Computed values

When triclinic Ge6Si9Sb (P1) (pair arrangement: intermediate) is calculated with r2SCAN+SOC (remark: doubtful: it includes the strain energy of another functional's geometry), the defect pairing energy (negative when pairing is favourable) is 0.306 eV.

When Mg2Cd4Zn2PTe7 (Cm) (close pair) is calculated with vdW-DF2 (remark: doubtful: it includes the strain energy of another functional's geometry), the defect pairing energy (negative when pairing is favourable) is -0.129 eV.

When triclinic Rh6Sn6SbS5 (P1) (dopants close together) is calculated with r2SCAN+rVV10, the defect pairing energy (negative when pairing is favourable) is -0.281 eV.

When triclinic SrNi10Au2B6 (P1) (dopants close together) is calculated with PET-OMAD-S (machine-learned potential), the defect pairing energy (negative when pairing is favourable) is 0.037 eV.

We ran DFT (PBEsol) on monoclinic Ag8Al7Sn (C2/m) (dopants close together) (remark: doubtful) and found that its defect pairing energy (negative when pairing is favourable) is 0.034 eV.

We ran r2SCAN+SOC on monoclinic CuPd7Ag10 (Cm) (pair arrangement: intermediate) (remark: doubtful: it includes the strain energy of another functional's geometry) and found that its defect pairing energy (negative when pairing is favourable) is 0.067 eV.

When Ti4Al7Ge (C2) (middle pair) is calculated with vdW-DF3-opt1 (remark: doubtful: it includes the strain energy of another functional's geometry), the defect pairing energy (negative when pairing is favourable) is 0.079 eV.

When triclinic Be2Cd5GaSe8 (P1) (dopants close together) is calculated with DFT (PBEsol) (remark: doubtful), the defect pairing energy (negative when pairing is favourable) is -0.533 eV.

When trigonal Ga3Al19In2Sb24 (P3) (dopants on mutually distant sites) is calculated with PET-OMat-S+D3(BJ) (machine-learned potential), the defect pairing energy (negative when pairing is favourable) is -0.004 eV.

We ran r2SCAN meta-GGA on triclinic Cu10In5B5As2S18 (P1) (pair arrangement: intermediate) and found that its defect pairing energy (negative when pairing is favourable) is -0.246 eV.

We ran DFT (PBEsol) on Mg4Al7Ge (C2) (close pair) (remark: doubtful) and found that its defect pairing energy (negative when pairing is favourable) is 0.039 eV.

We ran DFT-LDA on monoclinic In8MgSe7 (Cm) (dopants close together) (remark: doubtful: it includes the strain energy of another functional's geometry) and found that its defect pairing energy (negative when pairing is favourable) is -0.888 eV.